First-principles data

Y4InTe2Se (P2/m); r2SCAN+rVV10; mean atomic volume 28.0 A^3/atom
calcium palladium fluoride (Ca₂PdF₆) (P4₂/mnm, no. 136); r2SCAN; mean atomic volume 15.3 A^3/atom